DFT results

C2/c GdNbO$_{4}$(010) covered by Pnma IrGe(001); r2SCAN+rVV10 with HSE06 band edges (remark: this method failed a lab check: a barrier's change between two metals on one substrate; 4f levels left out); n-type barrier height 0.90 eV; p-type barrier height 4.29 eV
amorphous B0.6Ti0.4O1.7 on GaAs; r2SCAN with hybrid band edges (remark: a learned potential made the glass; this method failed its lab check); ΔE$_{c}$ (barrier for electrons) 1.27 eV; ΔE$_{v}$ (barrier for holes) 4.026 eV